DFT results

With HSE, we obtain for hexagonal MnAlCm$_3$S$_7$ [P6$_3$, no. 173] a calculated smallest direct gap of 2.94 eV and a calculated E$_g$^SOC of 2.86 eV.
With HSE, we obtain for orthorhombic Na$_8$Bi$_2$Se [Immm, no. 71] a calculated smallest direct gap of 0.35 eV and a calculated E$_g$^SOC of 0.00 eV.
Calculations on LiCuF3 [Cc] with HSE yield a calculated smallest direct gap of 4.72 eV.
Calculations on RbAg(SO4)2 [C2/m] with r²SCAN yield a calculated smallest direct gap of 0.87 eV.
With HSE, we obtain for monoclinic Be$_2$CoBr$_6$ [C2/c, no. 15] a calculated smallest direct gap of 3.96 eV.
With HSE, we obtain for C14H12CoN8 [P-1] a calculated smallest direct gap of 3.01 eV.
Calculations on rhombohedral KBa$_3$RuO$_6$ [R$\bar{3}$c, no. 167] with HSE yield a calculated smallest direct gap of 2.90 eV.
Calculations on monoclinic MnAlO(PO$_4$) [P2$_1$/c, no. 14] with r2SCAN+U yield a calculated smallest direct gap of 3.82 eV.
Calculations on monoclinic AcAl(PO$_4$)$_2$ [C2/m, no. 12] with HSE yield a calculated smallest direct gap of 6.92 eV, a calculated E$_g$^SOC of 6.93 eV and a calculated minimum vertical band gap in the presence of SOC of 6.93 eV.
Calculations on monoclinic Tl$_2$BaTiF$_8$ [P2/m, no. 10] with HSE yield a calculated smallest direct gap of 4.16 eV, a calculated E$_g$^SOC of 3.99 eV and a calculated minimum vertical band gap in the presence of SOC of 4.10 eV.
With HSE, we obtain for monoclinic TcOCl$_2$ [C2/m, no. 12] a calculated smallest direct gap of 1.29 eV.
Calculations on Na4OAt2 [I4/mmm] with HSE yield a calculated smallest direct gap of 2.97 eV, a calculated E$_g$^SOC of 2.57 eV and a calculated minimum vertical band gap in the presence of SOC of 2.57 eV.
With HSE, we obtain for triclinic Li$_6$Co$_2$O$_7$ [P$\bar{1}$, no. 2] a calculated smallest direct gap of 2.47 eV.
With r2SCAN+U, we obtain for triclinic CuTaO$_3$F [P$\bar{1}$, no. 2] a calculated smallest direct gap of 2.72 eV and a calculated E$_g$^SOC of 2.61 eV.
With HSE, we obtain for Tl2CdBr3F [Immm] a calculated smallest direct gap of 3.55 eV, a calculated E$_g$^SOC of 2.99 eV and a calculated minimum vertical band gap in the presence of SOC of 3.28 eV.
With HSE, we obtain for monoclinic (C$_{12}$H$_{10}$O$_4$N$_2$)Cl$_2$ [C2, no. 5] a calculated smallest direct gap of 3.75 eV and a calculated E$_g$^SOC of 3.69 eV.
With HSE, we obtain for double perovskite Sm$_2$NiMnO$_6$ (remark: 4f levels left out) a calculated smallest direct gap of 3.34 eV.
Calculations on Cr2VI6 [C2/m] with r2SCAN+U+rVV10 yield a calculated smallest direct gap of 0.67 eV and a calculated E$_g$^SOC of 0.43 eV.
With HSE, we obtain for tetragonal NdBi$_2$O$_4$Cl [P4/mmm, no. 123] (remark: 4f levels left out) a calculated smallest direct gap of 2.71 eV, a calculated E$_g$^SOC of 2.10 eV and a calculated minimum vertical band gap in the presence of SOC of 2.58 eV.
Calculations on orthorhombic AgMgPt$_2$O$_6$ [Cmmm, no. 65] with r²SCAN yield a calculated smallest direct gap of 0.65 eV and a calculated E$_g$^SOC of 0.48 eV.
With HSE, we obtain for ZnBeTe2 [P-4m2] a calculated smallest direct gap of 2.79 eV, a calculated E$_g$^SOC of 2.22 eV and a calculated minimum vertical band gap in the presence of SOC of 2.48 eV.
With HSE, we obtain for orthorhombic Cs3S4U [Cmmm] a calculated smallest direct gap of 2.30 eV.
With HSE, we obtain for monoclinic Rb$_2$NaGaO$_3$ [C2/m, no. 12] a calculated smallest direct gap of 4.26 eV and a calculated E$_g$^SOC of 4.26 eV.
Calculations on Zn6VO4(PO4)3 [P1] with HSE yield a calculated smallest direct gap of 5.21 eV and a calculated E$_g$^SOC of 5.19 eV.